[r²SCAN+rVV10 with independent particles and HSE06's gap, where absorption reaches 1 per μm] P8S3 in R3: absorption onset (α = 1 μm⁻¹) = 2.71 eV
[an independent-particle absorption spectrum (r²SCAN, shifted to HSE06's gap)] CuPt-ordered InGaP2 in R3m: absorption onset (α = 1 μm⁻¹) = 1.65 eV, independent-particle electronic dielectric constant = 9.09, polarization anisotropy of the absorption onset = 0.18 eV, computed absorption onset relative to the band gap = 0.17 eV
[r²SCAN+rVV10 with independent particles and HSE06's gap, where absorption reaches 1 per μm] β-Li3TaO4 (remark: by direct transitions alone, 0.18 eV above the indirect gap): absorption onset (α = 1 μm⁻¹) = 6.40 eV
[r²SCAN with independent particles and r²SCAN's gap, where absorption reaches 1 per μm] NbSeCl in R3m, gap: own, wavelength: 589, thickness: 500 (remark: by direct transitions alone, 0.28 eV above the indirect gap): absorption onset (α = 1 μm⁻¹) = 1.42 eV
[an independent-particle absorption spectrum (r²SCAN, shifted to HSE06's gap)] Cd2(O2)F2 in P21/c (remark: by direct transitions alone, 0.99 eV above the indirect gap): absorption onset (α = 1 μm⁻¹) = 3.86 eV
[r²SCAN with independent particles and HSE06's gap, where absorption reaches 1 per μm] KCa4Ta3S12 in I-42d (remark: by direct transitions alone, 0.05 eV above the indirect gap): absorption onset (α = 1 μm⁻¹) = 3.37 eV
[r²SCAN+D4 with independent particles and r²SCAN+D4's gap, where absorption reaches 1 per μm] GeSb3Te5I in R3m (remark: by direct transitions alone, 0.09 eV above the indirect gap): absorption onset (α = 1 μm⁻¹) = 0.69 eV
[r²SCAN with independent particles and HSE06's gap, where absorption reaches 1 per μm] corundum-type Ga2O3 (remark: by direct transitions alone, 0.25 eV above the indirect gap): absorption onset (α = 1 μm⁻¹) = 4.88 eV
[r²SCAN with independent particles and HSE06's gap, where absorption reaches 1 per μm] Ca2PI in R-3m (remark: by direct transitions alone, 0.32 eV above the indirect gap): absorption onset (α = 1 μm⁻¹) = 2.74 eV
[PBEsol with independent particles and HSE06's gap, where absorption reaches 1 per μm] Ca3BeTiN4 in Pnna, gap: HSE06, wavelength: 589, thickness: 500: absorption onset (α = 1 μm⁻¹) = 3.72 eV
[r²SCAN+rVV10 with independent particles and G0W0's gap, where absorption reaches 1 per μm] NaNbTe2 in P63/mmc (remark: by direct transitions alone, 0.45 eV above the indirect gap): absorption onset (α = 1 μm⁻¹) = 1.26 eV
[r²SCAN with independent particles and G0W0's gap, where absorption reaches 1 per μm] La2TiO3S2 in Cm (remark: by direct transitions alone, 0.15 eV above the indirect gap): absorption onset (α = 1 μm⁻¹) = 3.82 eV